Computed values

Q: What does r2SCAN on HSE06 geometries give for a vacancy of O next to a vacancy of O in ZrSiO4 (space group I41/amd) (charge -1, spin 1/2, about C2 symmetry, nucleus: O with 1 Si at 1.61 Å and 2 Zr at 2.21 to 2.24 Å, 2.24 Å from the atom with the most spin, mean of 2 alike) (remark: this charge is never the stable one; the sign means little, as η is near 1)?
A: The ¹⁷O NQCC is 2.56 MHz.

Task: estimate the DFT (r2SCAN) result for a lanthanum substitutional on aluminum next to a carbon substitutional on aluminum in α-alumina (q = +1) (remark: such values missed their lab check).
Answer: O 1s E$_{B}$(defective) − E$_{B}$(pristine) in the initial-state picture for an atom 1.2 Å from the defect centre 2.91 eV, O 1s E$_{B}$(defective) − E$_{B}$(pristine) in the initial-state picture for an atom 1.8 Å from the defect centre -1.23 eV, O 1s E$_{B}$(defective) − E$_{B}$(pristine) in the initial-state picture for an atom 2.1 Å from the defect centre 2.93 eV, initial-state O 1s core-level binding-energy shift relative to the perfect crystal (single atom 2.4 Å from the defect center, lower value of the 2 inequivalent sites at that distance) -0.53 eV, O 1s BE shift vs. defect-free bulk in the initial-state approximation (single atom 2.4 Å from the defect centre, higher-valued of 2 environments at this distance) 0.09 eV and O 1s E$_{B}$(defective) − E$_{B}$(pristine) in the initial-state picture for an atom 2.7 Å from the defect centre 2.99 eV

Task: estimate the PW6B95-D3(BJ)//ωB97X-D3(BJ) result for the gas-phase reaction between SiH$_{2}$I$_{2}$ and SiCl$_{3}$ yielding SiH$_{2}$I and SiCl$_{3}$I by abstraction.
Answer: enthalpy change of the reaction at 298 K 1.2 kJ mol⁻¹

Q: What does hybrid DFT (HSE06) give for Ga_Mo point defect in suspended monolayer 2H-MoSe$_{2}$ (remark: such sites, shapes and spins missed their lab check)?
A: The nearest-neighbor Ga–Se distance in charge state +1 is 2.40 Å, the net atomic charge of Ga from Bader analysis, charge state +1 is 1.09 e, the nearest-neighbor Ga–Se distance in charge state 0 is 2.58 Å, the net atomic charge of Ga from Bader analysis, charge state 0 is 1.15 e, the nearest-neighbor Ga–Se distance in charge state -1 is 2.55 Å and the net atomic charge of Ga from Bader analysis, charge state -1 is 1.16 e.

Q: What does RPBE give for Zn ad-cluster of 3 atoms on Ta(110) (most stable cluster geometry obtained, surface reaction not included) (remark: the same calculation in r2SCAN+rVV10 missed its lab check)?
A: The −E$_{form}$ per atom of the adsorbed cluster, relative to isolated adatoms (positive = stable) is 0.00 eV, the E$_{detach}$ (one atom to an isolated adatom) is 0.04 eV, the per-atom energy with the bulk metal as zero is -0.44 eV and the binding energy per atom relative to free atoms (positive = bound) is 1.19 eV.

Task: estimate the HSE06-D3(BJ)//r2SCAN+rVV10 result for the etch step (*Ge)(*GeH)2Ge(OH) + HF(g) → (*GeH)2GeF(OH) + *GeH (HF breaking the Ge-Ge back bond) on H-covered Ge(110) with one adatom bound to each topmost Ge (supercell cross-section 1.36 nm²) (remark: r2SCAN+rVV10 missed its lab check on barriers).
Answer: E$_{a}$ (from the adsorbed state) 2.00 eV, transition-state energy relative to the separated reactants 1.47 eV and E$_{a}$,rev 1.31 eV

Q: What does HSE06 on r2SCAN geometries give for an H atom (of a hydroxyl; nearest O at 0.989 and 1.75 Å; its O has Ga at 1.88 Å (which has 5 O), Ga at 2.07 Å (5 O)) at interstitial H (charge -1; as a hydroxyl; nearest metals Ga at 2.3 Å, Ga at 2.6 Å, Ga at 2.7 Å, Zn at 3.0 Å and Ga at 3.2 Å) in amorphous GaZnO_x (Ga/Zn = 5/1) (remark: such values missed their lab check, which had only other elements; a learned potential made the glass; metals trap two of the electrons; includes a lasting rearrangement of the glass)?
A: The nuclear quadrupole coupling constant C_Q of ²H is 0.227 MHz and the quadrupolar asymmetry parameter η$_{Q}$ is 0.03.

Q: What does DFT (LDA) give for a parallel MoSi$_{2}$N$_{4}$ bilayer in the intermediate stacking midway from AbBcBbA BcCaCcB to AbBcBbA CaAbAaC (out-of-plane pressure of 2 GPa, stacking labeled bottom to top, anions in uppercase) (remark: not checked against measurements)?
A: The energy (enthalpy) relative to AbBcBbA BcCaCcB stacking is 17.96 meV per unit cell and the vertical distance between the nearest atomic planes of adjacent layers is 2.885 Å.

Task: estimate the r2SCAN+rVV10 result for one HCl molecule in amorphous SiO2 of ordinary density, built by bond switching (at one cell's bottleneck, centred 2.49 Å from the nearest atom of the undisturbed glass, closest contact H to O 2.55 Å, at the transition state) (remark: the glass is a bond-switching model; the gas only turns or shifts at the saddle; the top is approximate, as no saddle converged).
Answer: harmonic wavenumber ν̃ of the highest-frequency guest mode in a rigid glass matrix 2930 cm^-1, rigid-host harmonic frequency ω of guest mode 2 (in descending order of frequency) 370 cm^-1, ω$_{harm}$ of the guest (3rd highest mode, fixed host) 260 cm^-1, 4th largest harmonic wavenumber of the guest species with the host immobilized 210 cm^-1 and 5th largest harmonic wavenumber of the guest species with the host immobilized 120 cm^-1

Q: What does DD-PBE0 on HSE06 geometries give for a nitrogen substitutional on oxygen next to a nitrogen substitutional on oxygen in zircon-type hafnium silicate (charge -1, spin 1/2, about C1 symmetry, nucleus: Si with 3 O at 1.62 to 1.63 Å and 1 N at 1.70 Å, 1.7 Å from the atom with the most spin) (remark: this charge is never the stable one; the isotropic part lacks core polarization)?
A: The ²⁹Si a$_{iso}$ is 31.7 MHz and the axial component b of the ²⁹Si hyperfine tensor (A∥ = a + 2b) is 1.08 MHz.

Task: estimate the HSE06-D3(BJ)//r2SCAN+rVV10 result for the etch reaction NiO(s) + 2 HCl(g) + NH3(g) → NiCl2(NH3)(g) + H2O(g) of NiO(s) (space group Fm-3m) (remark: only r2SCAN+rVV10 has a lab check's verdict).
Answer: net reaction energy per atom removed -0.35 eV

Task: estimate the r2SCAN ΔSCF on r2SCAN+rVV10 geometries result for a surface Hf atom (bonded to 6 O; 0.8 Å below the adsorbate-free surface's top heavy atom) beside intact adsorbed SiH4 on clean (001) face of HfO$_{2}$ in the monoclinic phase (adsorption density 0.95 nm⁻²) (remark: its lab check passed, but had no case like this; the surface is metastable, as it has a lower form; its calibration, in a metal, may not carry over; at best metastable, as a reacted form is lower; a bond of the surface opens; less sure for a transition metal in a compound).
Answer: Hf 4f7/2 core-level binding energy (CLBE, from the surface's pre-adsorption vacuum level, aligned to one measured peak) 22.23 eV

Task: estimate the PBEsol + non-self-consistent spin-orbit coupling on rescaled r2SCAN geometries result for an unsupported (111) film with a thickness of 1.91 nm, made of tantalum nitride (space group Fm-3m) (15 atomic planes, top and bottom surfaces terminated by tantalum).
Answer: N(E$_{F}$) 0.424 states/(eV atom)

Q: What does r2SCAN on HSE06 geometries give for an yttrium substitutional on titanium in anatase titanium dioxide (space group I4$_{1}$/amd) (charge 0, spin 1/2, about C2v symmetry, nucleus: Ti with 6 O at 1.82 to 2.14 Å, 2.14 Å from the atom with the most spin, mean of 2 alike) (remark: a lower, rearranged state exists; in a test radical the isotropic part was over 25% off the all-electron value)?
A: The ⁴⁷Ti isotropic hyperfine coupling constant is 3.95 MHz and the A$_{dip}$(⁴⁷Ti) (A∥ = A$_{iso}$ + 2A_dip) is -0.17 MHz.

Task: estimate the PBEsol at r2SCAN's lattice result for a manganese substitutional on gallium next to a boron substitutional on gallium in wurtzite gallium nitride (space group P6$_{3}$mc) (charge +1, C1 symmetry, local vibrational mode: the highest of 10) (remark: may lie within the host's longitudinal optical band).
Answer: harmonic vibrational wavenumber 755 cm^-1

Task: estimate the RPBE//rev-vdW-DF2 result for N(CH$_{3}$)$_{3}$ transfer from adsorbed AlH$_{3}$(N(CH$_{3}$)$_{3}$) to the Al-terminated NiAl(100) surface (leaving adsorbed AlH$_{3}$).
Answer: E$_{TS}$ − E$_{IS}$, with the adsorbed reactant as initial state 0.79 eV and transition-state energy referenced to the vapour-phase reactant -1.15 eV

Q: What does PBEsol on r2SCAN geometries give for a cadmium substitutional on tantalum in tantalum hemicarbide (space group P-3m1) (remark: not checked against measurements)?
A: The solution energy of Cd relative to bulk Cd and bulk Ta is 3.75 eV.

Task: estimate the rev-vdW-DF2 result for the band of the C-H stretch of CH2 bonded to three Ru (the lower in wavenumber of 2 such; one mode per cell) at the reacting site after the step Me* → CH2* + H* (earlier: Me is adsorbed alone) on clean (0001) surface of ruthenium (supercell cross-section 1.0 nm²) (remark: not checked against measurements; the product may have lower forms).
Answer: IR intensity per cell from the dynamic dipole normal to the surface 0.0 km/mol

Q: What does LAK on r2SCAN geometries give for an O atom (neighbours In at 2.18 Å (which has 5 O), In at 2.23 Å (4 O), In at 2.23 Å (5 O), In at 2.25 Å (6 O); 2.77 Å from the defect) at an O vacancy holding one H (charge 0; as H on metal; the missing O was bonded to 2 In and 1 Zn; nearest metals In at 1.9 Å, In at 2.1 Å, Zn at 2.1 Å, Ga at 3.3 Å and Zn at 3.4 Å) in a-InGaZnO$_{4}$ (cooling rate 3 K/ps) (remark: not checked against measurements; a learned potential made the glass; it may ionize in a larger cell; this form is never the stable one in HSE06)?
A: The ¹⁷O a$_{iso}$ is -143 MHz, the ¹⁷O hyperfine tensor eigenvalue closest to zero is -129 MHz, the intermediate-magnitude ¹⁷O A-tensor principal component is -130 MHz and the ¹⁷O hyperfine principal value (largest in magnitude) is -168 MHz.

Q: What does rev-vdW-DF2 give for the dissociation of adsorbed SiH$_{3}$F into adsorbed SiH$_{3}$ and adsorbed F on the Si-terminated (021) surface of ZrSi$_{2}$ (c < a < b setting) (remark: not checked against measurements)?
A: The ΔE of reaction with adsorbates at infinite separation is -1.04 eV.

Q: What does optB88-vdW//rev-vdW-DF2 give for atomic Cl adsorbed on Ni/Si-terminated NiSi(111) precovered with 1.9 Me-amd per nm² (1.54 nm² cell, Me-amd: N,N'-dimethylacetamidinate) (remark: the same calculation in rev-vdW-DF2 missed its lab check on clean surfaces; the layer rearranges into a higher form than its reference, and a lower one may exist; the search may have missed a lower arrangement of the layer)?
A: The ΔE$_{ads}$ (negative for stable adsorption) is -3.69 eV.

Task: estimate the rev-vdW-DF2 result for adsorbed atomic H on Si-terminated NbSi$_{2}$(10-12) precovered with 5.2 × 10¹⁴ I atoms/cm² (cell cross-section 1.53 nm^2) (remark: this method missed its lab check on clean surfaces).
Answer: reaction energy of formation from gaseous H$_{2}$ -0.24 eV and shift in adsorption energy vs. the clean surface (positive if weaker) 0.21 eV

Task: estimate the r2SCAN with half a core hole result for an O atom (neighbours Ga at 1.80 Å (which has 4 O), Ga at 1.91 Å (5 O), In at 2.08 Å (5 O)) in amorphous phase of In-Ga-Zn-O with 4:1:1 cation stoichiometry (quenched sample no. 6, free of defects, convolved with a 1 eV broadening function, energies calibrated on the observed peak of ZnO) (remark: not checked against measurements; a learned potential made the glass).
Answer: oxygen K-edge photoabsorption cross section at peak 1 of 3 1.12 Mb, σ$_{abs}$ at O K-edge peak 2 of 3 0.91 Mb and photoabsorption cross-section σ at the 3rd of 3 O K-edge peaks 0.88 Mb

Q: What does LAK on r2SCAN geometries give for an O atom (neighbours Ga at 1.88 Å (which has 4 O), Ga at 1.90 Å (3 O), Ga at 1.91 Å (4 O); 1.79 Å from the defect) at an O vacancy (charge +1; the missing O was bonded to 3 Ga; nearest metals Ga at 2.1 Å, Ga at 2.5 Å, Ga at 2.6 Å, Zn at 2.7 Å and Ga at 3.5 Å) in amorphous phase of In-Ga-Zn-O with 1:3:2 cation stoichiometry (remark: not checked against measurements; a learned potential made the glass; this form is never the stable one in HSE06)?
A: The ¹⁷O a$_{iso}$ is -82.0 MHz, the ¹⁷O hyperfine tensor eigenvalue closest to zero is -70.0 MHz, the intermediate-magnitude ¹⁷O A-tensor principal component is -70.0 MHz and the ¹⁷O hyperfine principal value (largest in magnitude) is -104 MHz.